First-principles data

indium gallium oxide (amorphous, 1 In per 5 Ga), O vacancy holding one H (charge 0; as H on metal; the missing O was bonded to 1 In and 2 Ga; nearest metals Ga at 1.8 Å, In at 2.1 Å, Ga at 2.7 Å, Ga at 3.5 Å and Ga at 3.6 Å) / r2SCAN (remark: not checked against measurements; a learned potential made the glass; it may ionize in a larger cell; this form is never the stable one in HSE06) / standard deviation of the full EPR spectrum due to In, Ga and H hyperfine splittings 504.2 mT / standard deviation of the full EPR spectrum due to In, Ga and H hyperfine splittings excluding the largest-contributing nucleus 41.3 mT / participation ratio P of the spin distribution (~180-atom cell, whole cell = 1) 0.051
TiI + Cl⁺ + 2e⁻ channel in the electron ionization of gas-phase TiClI / PBE0-D3(BJ)//ωB97X-D3(BJ) (remark: not checked against measurements) / thermochemical threshold at 0 K 17.90 eV
gaseous AlOF2, name: difluorooxoaluminium / ωB97M-V without VV10//ωB97X-D3(BJ) / μ 0.17 D
AlSb (space group F-43m), Hf on Al's site, with chemical potentials relative to the elements of 0 eV for Hf and 0 eV for Al / r2SCAN+rVV10 with HSE06 band edges + a polaron self-interaction correction (remark: not checked against measurements) / E_f(q = 0, EF = E_VBM) 1.68 eV
cubic cobalt aluminide (space group Pm-3m), C interstitial (C(i)), lowest-energy site, C coordinated by 2 Co and 4 Al, C from CH4 with H2 as by-product / r2SCAN+rVV10 on rescaled r2SCAN geometries (remark: not checked against measurements; run without spin, though r2SCAN would give the crystal moments) / dissolution energy neglecting zero-point vibrations 5.03 eV / heat of solution with the ZPE correction calculated in r2SCAN 4.49 eV
atomic Co adsorbed on Co/Si-terminated CoSi2(110), periodic surface cell of 1.21 square nanometres / r2SCAN+rVV10//rev-vdW-DF2 (remark: not checked against measurements; the surface itself rearranges; lies above a mixture of thinner and denser layers in rev-vdW-DF2; may include the slab's own magnetism) / adlayer formation energy per adsorbate at 9.9/nm², with bulk Co as the reference state 0.02 eV / adlayer formation energy per adsorbate at 14.8/nm², with bulk Co as the reference state 0.21 eV
the reaction SiCl2N(C(CH3)(NCH3))(CH3)* → Me-amd* + SiCl2* on Si-terminated IrSi(011) (axes b < a < c), Me-amd: N,N'-dimethylacetamidinate / harmonic transition-state theory on r2SCAN+rVV10//rev-vdW-DF2 (remark: the same calculation in rev-vdW-DF2 missed its lab check on barriers) / log10 kf(200 °C) in s⁻¹ 6.8 / log10 kf(300 °C) in s⁻¹ 7.6 / log10 kf(400 °C) in s⁻¹ 8.2 / base-10 logarithm of the per-site reverse rate constant in s⁻¹ at 300 °C and unit coverages 5.0
fluorinated monoclinic ZrO2(-111), with 18.0 F per nm², reaction ZrBr4* → Zr vacancy + ZrBr4(g) at a top Zr atom (originally bonded to already come out onto the surface, 6.4 Å from its site, and has 6 F), in a rebuilt form of the surface, 1.33 nm² cell / ωB97M-V//r2SCAN+rVV10 (remark: not checked against measurements; a state may be metastable; includes a rearrangement of the surface; the surface has many rebuilt forms, and lower ones may exist; the surface is metastable, as it has a lower form) / etch product desorption energy 2.22 eV